## monoclinic HfO2 (P21/c), Ca on Hf's site next to N on O's site, charge +1, spin 1, on the O site with 3 Hf at a mean 2.08 Å, about C1 symmetry, nucleus: Hf with 6 O at 2.04 to 2.20 Å and 1 N at 2.30 Å, 2.3 Å from the atom with the most spin
PBEsol on HSE06 geometries results
remark: the isotropic part lacks core polarization
Hf-177 isotropic HFCC: 11.8 MHz
¹⁷⁷Hf anisotropic hyperfine parameter b (A∥ = a + 2b): 3.70 MHz

## ordered Hf0.5Zr0.5O2 (Pc), fluorine-aluminum pair (F_O–Al_Zr), polar orthorhombic phase, Hf and Zr in alternate (001) planes, charge -1, spin 1/2, on the O site with 1 Hf and 2 Zr at a mean 2.11 Å, about C1 symmetry, nucleus: Hf with 7 O at 2.05 to 2.28 Å, 3.29 Å from the atom with the most spin
DD-PBE0 on HSE06 geometries results
remark: hardly checked against measurements for such a metal; the isotropic part lacks core polarization
Hf-177 isotropic HFCC: -9.34 MHz
¹⁷⁷Hf anisotropic hyperfine parameter b (A∥ = a + 2b): 3.88 MHz